DFT results

CrRh4NiAl2 [P4/mmm] by BEEF-vdW -> net spin moment 0.48 Bohr magnetons per atom
CrMn$_2$Br$_6$ [#12] by HSE06 -> net spin moment 1.56 Bohr magnetons per atom
RbIrPO$_6$ [#149] by r²SCAN -> net spin moment 0.30 Bohr magnetons per atom
CrCoPt$_6$ [#99], (001) in-plane biaxial strain of -1% by r²SCAN -> net spin moment 0.00 Bohr magnetons per atom
Cs2CrBr6 [Fm-3m], +2% uniaxial strain along [110] by MS-B86bl -> net spin moment 0.25 Bohr magnetons per atom
Ti$_2$ZrMoS$_8$ [#10] by r2SCAN+rVV10 -> net spin moment 0.17 Bohr magnetons per atom
Ti$_2$CrCoPt$_2$Al$_2$ [#22] by TM -> net spin moment 0.13 Bohr magnetons per atom
RuYCa2O6 [C2/m], at the lattice parameters of Ca2ScRuO6 by GGA-PBEsol -> net spin moment 0.30 Bohr magnetons per atom